DFT results

crystal, symmetry, expt., theory, result
ReTc5Sn2As12, Cmc21, -, r²SCAN, high-frequency dielectric constant ε∞ 24.89
TbScS3, Pnma, -, r²SCAN, high-frequency dielectric constant ε∞ 7.27; lowest optical phonon frequency at Γ 29 cm^-1; maximum phonon frequency ω_max at Γ (with NAC) 399 cm^-1; average frequency of the IR-active modes 167 cm^-1
cesium hexafluorosilicate, Fm-3m, -, r²SCAN, high-frequency dielectric constant ε∞ 1.97; min. optical phonon freq. 66 cm^-1; maximum phonon frequency ω_max at Γ (with NAC) 773 cm^-1; Reststrahlen band width (Re ε < 0) within 770–1250 cm⁻¹ 3 cm^-1
PbTiF6, F-43m, -, r²SCAN, high-frequency dielectric constant ε∞ 2.71; lowest optical phonon frequency at Γ -102 cm^-1; maximum phonon frequency ω_max at Γ (with NAC) 675 cm^-1
cesium magnesium fluoride, Pm-3m, -, HSE, high-frequency dielectric constant ε∞ 2.32; lowest optical phonon frequency at Γ 149 cm^-1; maximum phonon frequency ω_max at Γ (with NAC) 427 cm^-1
K4Sr2As2O, I4/mmm, -, r²SCAN, high-frequency dielectric constant ε∞ 5.68
leucite (KAlSi2O6), I41/a, "electronic permittivity = 2.27 (leucite, above 10^12 Hz)", r²SCAN, high-frequency dielectric constant ε∞ 2.29
Na3TiOF5, P21, -, r²SCAN, high-frequency dielectric constant ε∞ 2.19; min. optical phonon freq. 58 cm^-1; maximum phonon frequency ω_max at Γ (with NAC) 944 cm^-1; Pekar factor 1/ε∞ − 1/ε_0 0.340
BaMgMo2O8, P-3m1, -, r²SCAN, high-frequency dielectric constant ε∞ 2.95; lowest optical phonon frequency at Γ 28 cm^-1; maximum phonon frequency ω_max at Γ (with NAC) 967 cm^-1; average frequency of the IR-active modes 32 cm^-1
IrSbTe, P213, -, r²SCAN, high-frequency dielectric constant ε∞ 17.89; lowest optical phonon frequency at Γ 95 cm^-1; maximum phonon frequency ω_max at Γ (with NAC) 219 cm^-1; Pekar factor 1/ε∞ − 1/ε_0 0.0132
tungsten trioxide, R3, WO3 (P21/c): electronic permittivity = 5 (300 K), r²SCAN, high-frequency dielectric constant ε∞ 4.41; min. optical phonon freq. 50 cm^-1; maximum phonon frequency ω_max at Γ (with NAC) 1004 cm^-1; maximum refractive index n over all polarization directions 2.10; largest principal value of Z*(W) 12.43 e
bismuth selenoiodide, Pnma, -, r²SCAN, high-frequency dielectric constant ε∞ 8.34
TaO2(ClO2), C2, -, r²SCAN, high-frequency dielectric constant ε∞ 4.02
Tl2HfF6, P-3m1, -, r²SCAN, high-frequency dielectric constant ε∞ 2.88; min. optical phonon freq. 37 cm^-1; maximum phonon frequency ω_max at Γ (with NAC) 582 cm^-1; maximum refractive index n over all polarization directions 1.71; largest principal value of Z*(Hf) 4.96 e
barite-type strontium sulfate, -, -, r²SCAN, high-frequency dielectric constant ε∞ 2.71
Na2CO3, C2, -, r²SCAN, high-frequency dielectric constant ε∞ 2.27; min. optical phonon freq. 80 cm^-1; maximum phonon frequency ω_max at Γ (with NAC) 1564 cm^-1; Pekar factor 1/ε∞ − 1/ε_0 0.288
HgPtSeS, P21, -, r²SCAN, high-frequency dielectric constant ε∞ 11.17
cadmium pyroniobate, Ima2, -, r²SCAN, high-frequency dielectric constant ε∞ 5.57; lowest optical phonon frequency at Γ 31 cm^-1; maximum phonon frequency ω_max at Γ (with NAC) 901 cm^-1; average frequency of the IR-active modes 41 cm^-1; lattice contribution to the static permittivity 283.2
Na3TlF6, P21/c, -, r²SCAN, high-frequency dielectric constant ε∞ 2.13; lowest optical phonon frequency at Γ -45 cm^-1; maximum phonon frequency ω_max at Γ (with NAC) 488 cm^-1
LiBi2InTe4, R-3m, -, r²SCAN, high-frequency dielectric constant ε∞ 26.80
LiCo4AlO8, F-43m, -, r²SCAN, high-frequency dielectric constant ε∞ 5.80; lowest optical phonon frequency at Γ 240 cm^-1; maximum phonon frequency ω_max at Γ (with NAC) 748 cm^-1; average frequency of the IR-active modes 548 cm^-1
KTaW2O9, Cm, -, r²SCAN, high-frequency dielectric constant ε∞ 5.14; min. optical phonon freq. 48 cm^-1; maximum phonon frequency ω_max at Γ (with NAC) 1000 cm^-1; maximum refractive index n over all polarization directions 2.34; largest principal value of Z*(Ta) 8.92 e
Hg2SnBr6, C2/m, -, r²SCAN, high-frequency dielectric constant ε∞ 5.42
3R-Lu2CCl2, -, -, r²SCAN, high-frequency dielectric constant ε∞ 6.36
Rb8Hf4AsF21, P3m1, -, r²SCAN, high-frequency dielectric constant ε∞ 2.58; min. optical phonon freq. -48 cm^-1; maximum phonon frequency ω_max at Γ (with NAC) 586 cm^-1; maximum refractive index n over all polarization directions 1.77; largest principal value of Z*(Hf) 9.63 e
lithium orthosilicate, P42/m, -, r²SCAN, high-frequency dielectric constant ε∞ 2.49; min. optical phonon freq. 136 cm^-1; maximum phonon frequency ω_max at Γ (with NAC) 1021 cm^-1; Pekar factor 1/ε∞ − 1/ε_0 0.261
SbSeI, P3m1, -, r²SCAN, high-frequency dielectric constant ε∞ 10.12; lowest optical phonon frequency at Γ 64 cm^-1; maximum phonon frequency ω_max at Γ (with NAC) 199 cm^-1; average frequency of the IR-active modes 69 cm^-1
RbCu2RhBr6, P-31m, -, r²SCAN, high-frequency dielectric constant ε∞ 7.17
NaAlF4, Cmcm, -, r²SCAN, high-frequency dielectric constant ε∞ 1.83; min. optical phonon freq. 21 cm^-1; maximum phonon frequency ω_max at Γ (with NAC) 752 cm^-1; in-phase vibration frequency of Na and its periodic replicas 199 cm^-1
Te6O11Cl2, P21, -, r²SCAN, high-frequency dielectric constant ε∞ 4.60
Lu2AsO4(N3), P-1, -, r²SCAN, high-frequency dielectric constant ε∞ 3.69
Cu3TaTe4, P-43m, -, r²SCAN, high-frequency dielectric constant ε∞ 8.86